Calculated properties

[r²SCAN] LaDyTi2O5S2 in I4mm: density ρ = 5.28 g/cm3, formation energy with respect to competing phases = 10 meV per atom
[r2SCAN+rVV10] Na2CuSb in Cmcm: density ρ = 4.01 g/cm3, formation energy with respect to competing phases = 36 meV per atom, cohesion energy = 2.65 eV per atom
[r²SCAN] TiW6Re3 in R-3m: density ρ = 18.32 g/cm3, formation energy with respect to competing phases = 37 meV per atom, cohesion energy = 7.64 eV per atom, D(E_F) = 0.43 per eV per atom
[r²SCAN] SrNb2CN2 in P6_3/mmc: density ρ = 6.93 g/cm3, formation energy with respect to competing phases = 75 meV per atom, cohesion energy = 6.32 eV per atom, D(E_F) = 0.17 per eV per atom
[r²SCAN] Pd3AuSb6Te2 in R-3: density ρ = 8.65 g/cm3, formation energy with respect to competing phases = 46 meV per atom, cohesion energy = 3.21 eV per atom, D(E_F) = 0.46 per eV per atom
[r2SCAN+rVV10] ZnGeSb2 in P-42c: density ρ = 5.64 g/cm3, cohesion energy = 2.85 eV per atom, D(E_F) = 0.046 per eV per atom
[r2SCAN+rVV10] K2MnV2O7 (potassium manganese vanadium oxide) in P-42_1m: density ρ = 2.90 g/cm3, formation energy with respect to competing phases = 0 meV per atom, cohesion energy = 5.42 eV per atom
[r2SCAN+rVV10] Ta4OsSb4 (tantalum osmium antimonide) in I4/m: density ρ = 12.15 g/cm3, formation energy with respect to competing phases = 135 meV per atom, cohesion energy = 6.03 eV per atom, D(E_F) = 0.37 per eV per atom
[r²SCAN] TiRu2Te (titanium ruthenium telluride) in Fm-3m: density ρ = 9.88 g/cm3, cohesion energy = 5.04 eV per atom, D(E_F) = 0.363 per eV per atom
[r²SCAN] Be3CoSe4 (beryllium cobalt selenide) in I-42m: density ρ = 4.56 g/cm3, formation energy with respect to competing phases = 26 meV per atom, cohesion energy = 4.03 eV per atom
[r²SCAN] Fe4Ge (iron germanide) in I4/m: density ρ = 8.08 g/cm3, formation energy with respect to competing phases = 35 meV per atom, D(E_F) = 0.55 per eV per atom
[r²SCAN] cubic BAs: density ρ = 5.20 g/cm3, cohesion energy = 4.63 eV per atom [experimental value: density = 5.22 g/cm³]
[r²SCAN] CuScO2 (copper scandium oxide) in Pna2_1: density ρ = 4.57 g/cm3, formation energy with respect to competing phases = 312 meV per atom, cohesion energy = 5.69 eV per atom
[r²SCAN] CaSiN2 in I-42d: density ρ = 3.34 g/cm3, formation energy with respect to competing phases = 17 meV per atom, cohesion energy = 5.51 eV per atom
[PBEsol] Ca3V2O8 (calcium vanadium oxide) in P2_1/c: density ρ = 2.60 g/cm3, formation energy with respect to competing phases = 11 meV per atom [experimental value: Ca3V2O8 (R3c): density = 3.177 g/cm³ (X-ray density)]
[r2SCAN+rVV10] Sn3TeSe2 in P2_1/c: density ρ = 6.11 g/cm3, formation energy with respect to competing phases = 16 meV per atom, cohesion energy = 3.45 eV per atom
[r2SCAN+rVV10] Bi4Te (bismuth telluride) in Cm: density ρ = 9.13 g/cm3, formation energy with respect to competing phases = 32 meV per atom, cohesion energy = 2.58 eV per atom, D(E_F) = 0.072 per eV per atom
[r2SCAN+rVV10] Sr3PdO4 (strontium palladium oxide) in Pnma: density ρ = 5.81 g/cm3, formation energy with respect to competing phases = 84 meV per atom, cohesion energy = 5.14 eV per atom
[r2SCAN+rVV10] Ba3GeTe5 in Pnma: density ρ = 5.51 g/cm3, formation energy with respect to competing phases = 35 meV per atom, cohesion energy = 4.01 eV per atom
[r²SCAN] Ba3SiTe4Br2 in Cmc2_1: density ρ = 4.51 g/cm3, formation energy with respect to competing phases = 19 meV per atom, cohesion energy = 3.90 eV per atom
[r²SCAN] Th-Au-Sn compound ThAu2Sn in Fm-3m: density ρ = 13.43 g/cm3, formation energy with respect to competing phases = 59 meV per atom, cohesion energy = 4.67 eV per atom, D(E_F) = 0.31 per eV per atom
[r2SCAN+rVV10] Hg3ZnAu8O16 (mercury zinc gold oxide) in P-4m2: density ρ = 9.87 g/cm3, formation energy with respect to competing phases = 164 meV per atom, cohesion energy = 3.11 eV per atom
[r²SCAN] Ti3TaFe2NiIrAs4 in P2: density ρ = 8.90 g/cm3, formation energy with respect to competing phases = 37 meV per atom, cohesion energy = 5.23 eV per atom
[r²SCAN] ZnSiTeO6 in P4_2nm: density ρ = 5.98 g/cm3, formation energy with respect to competing phases = 104 meV per atom, cohesion energy = 4.56 eV per atom